First-principles data

compound	space group	method	remark	result
trigonal Ba3CaRh2O9	P-3m1, #164	r2SCAN	-	mean spins with what they induce (Rh) 1.99 μB
tetragonal V5Cr4Fe	P4/mmm, #123	r2SCAN	-	mean spins with what they induce (Fe) 1.99 μB
hexagonal ScCoGe	P-62m, #189	r2SCAN	-	mean spins with what they induce (Co) 1.18 μB
orthorhombic CrVO4	Cmcm, #63	r2SCAN+U	-	mean spins with what they induce (Cr) 3 μB
monoclinic CaWSbO6	C2/c, #15	r2SCAN+U	-	mean spins with what they induce (W) 1 μB
rhombohedral Sc2Zr	R32, #155	r2SCAN	-	mean spins with what they induce (Zr) 0.23 μB
NaSrCrO4	P21/m	r2SCAN+U	-	mean spins with what they induce (Cr) 1 μB
hexagonal Na3LaMn3O3(AsO4)3	P63/m, #176	r2SCAN+U	-	mean spins with what they induce (Mn) 4 μB
orthorhombic Co2In2Ga	Immm, #71	r2SCAN	-	mean spins with what they induce (Co) 1.12 μB
Ba2Mn2Bi2O	P63/mmc	r2SCAN	-	mean spins with what they induce (Mn) 4.82 μB
hexagonal V2AsN	P63/mmc, #194	r2SCAN	With all its spins parallel, the crystal lies 43 meV per spin above this order in r2SCAN, which is far less than in the model. So its spins don't follow the model, and none of these values can be relied on	mean spins with what they induce (V) 1.2 μB
LiFeSiO4	Pc	r2SCAN+U	-	mean spins with what they induce (Fe) 5 μB
RbCrF4	C2/c	r2SCAN+U	-	mean spins with what they induce (Cr) 3 μB
Zr2PtAl3	P63/mmc	r2SCAN	-	mean spins with what they induce (Zr) 0.49 μB
tetragonal CrMnFeGa	I-4m2, #119	r2SCAN	-	mean spins with what they induce (Cr) 3.32 μB; mean spins with what they induce (Mn) 3.19 μB; mean spins with what they induce (Fe) 2.3 μB
tetragonal Sr2Fe2OSe2F2	I4/mmm, #139	r2SCAN	-	mean spins with what they induce (Fe) 4 μB
orthorhombic Na2CoSe2	Ibam, #72	r2SCAN	-	mean spins with what they induce (Co) 2.73 μB
trigonal TlCr(SeO4)2	P-3, #147	r2SCAN	-	mean spins with what they induce (Cr) 3 μB
monoclinic Rb2NaCu2Cl6	C2/m, #12	r2SCAN	-	mean spins with what they induce (Cu) 0.50 μB
KEu2Cl6	P-31m	r2SCAN+U	-	mean spins with what they induce (Eu) 6.48 μB
tetragonal SrFe2P2	I4/mmm, #139	r2SCAN	-	mean spins with what they induce (Fe) 2.5 μB
CaLaMgZn	P4mm	r2SCAN	-	mean spins with what they induce (La) 0.38 μB
VO2	I4/m	r2SCAN+U	-	mean spins with what they induce (V) 1 μB
La2CoF8	C2/m	r2SCAN+U	-	mean spins with what they induce (Co) 3 μB
tetragonal ScTiSb	P4/nmm, #129	r2SCAN	-	mean spins with what they induce (Ti) 0.95 μB
NaMn2CrF8	Cmmm	r2SCAN+U	-	mean spins with what they induce (Mn) 5 μB; mean spins with what they induce (Cr) 3 μB
KEuPO4	Pnma	r2SCAN+U	-	mean spins with what they induce (Eu) 6.99 μB
cubic V6MnSi	Pm-3, #200	r2SCAN	-	mean spins with what they induce (V) 0.32 μB; mean spins with what they induce (Mn) 2 μB
LiGdP2S6	P-1	r2SCAN	-	mean spins with what they induce (Gd) 7 μB
trigonal MgMnF6	P-31c, #163	r2SCAN+U	-	mean spins with what they induce (Mn) 3 μB
rhombohedral Sr3LaMn2Ti2O12	R-3m, #166	r2SCAN+U	-	mean spins with what they induce (Mn) 3.5 μB
Ta8Mn	I4/mmm	r2SCAN	-	mean spins with what they induce (Mn) 1.77 μB